Calculated properties

We ran optB88-vdW on Cd<sub>3</sub>MgSSe<sub>3</sub> (space group R3m, no. 160) (+5.4% shear strain between [1-100] and [11-20]) and found that its conduction-band effective mass is 0.10 m_e. When BC8 elemental tin is calculated with DFT-PBEsol, the density of states within about 0.2 eV of the Fermi energy is 0.302 states/eV per atom. We ran DFT (r2SCAN) on a 2D slab of Sn<sub>2</sub>MgO<sub>3</sub> (+2% uniaxial strain along a shortest lattice vector) and found that its conduction-band effective mass is 0.83 m_e. When Al<sub>4</sub>Ga<sub>4</sub>NP<sub>7</sub> (space group Cm, no. 8) is calculated with GFN1-xTB (tight binding), the polycrystalline shear modulus in the Voigt-Reuss-Hill approximation is 37.66 GPa, the Hill-averaged Young's modulus is 95.83 GPa, the ν (Hill average) is 0.272, the empirically estimated Vickers hardness is 5.687 GPa, the longitudinal wave speed c<sub>L</sub> in a polycrystal is 6.244 km/s and the transverse elastic wave velocity in the polycrystal is 3.493 km/s.